We ran scalar-relativistic LDA on an isolated pair of neutral Ga and Te atoms (lowest electronic state found, relative to the separate atoms) (remark: not checked against measurements) and found that its energy relative to the separated atoms at R = 0.8 Å is 462.9 eV, its energy relative to the separated atoms at R = 0.9 Å is 280.5 eV, its energy relative to the separated atoms at R = 1 Å is 171.4 eV, its energy relative to the separated atoms at R = 1.1 Å is 106.7 eV, its energy relative to the separated atoms at R = 1.2 Å is 67.41 eV and its energy relative to the separated atoms at R = 1.3 Å is 42.82 eV.